DFT results

crystal; space group; case; functional; remark; result
LiAuTe; Cmcm; -; PET-OMat-S (machine-learned potential); doubtful: it relaxed to a cell whose proportions differ from the given one's by over 8%; volume per atom 25 Å³ per atom
CaZrC₄; P-1; +3.6% equibiaxial strain in (001); PBE; -; theoretical band gap 0.0 eV
Hf₄AuAgAl₆; C2/m; +2% equibiaxial strain in (001); PBEsol; -; "a 9.174 angstrom; b lattice parameter 5.393 angstrom; unit-cell parameter c 9.089 angstrom; D_calc 9.314 g/cm^3; average distance from each atom to its closest neighbor 2.766 angstrom; min. Ag–1NN distance 2.597 angstrom"
Zn₄HfSnO₈; P2/m; -; SevenNet-l3i5 (machine-learned potential); -; minimum optical phonon frequency ω_min at the Γ point (imaginary modes negative) 48.50 cm^-1
ordered PbS₀.₄Se₀.₆; C2/m; -; PBEsol; doubtful; harmonic mean of the directional hole effective masses 0.115 m_e
Au₂In₆Sn; P-3m1; P3m1-type order, 17% pairs of dissimilar atoms; PET-MAD-S 1.6 (machine-learned potential); -; volume per atom 26 Å³ per atom
VW3MoC4N; Cm; +0.75% uniaxial strain along [100]; PBEsol; -; "average DOS within approximately ±0.2 eV of the Fermi level 0.166 states/eV per atom; strain energy 1.338 meV per atom; uniaxial stress σ (positive in tension) 5.909 GPa"
γ-P₃N₅; -; -1.2% strain applied along the [001] axis; PBEsol; -; "strain energy 0.844 meV per atom; uniaxial stress σ (positive in tension) -2.169 GPa"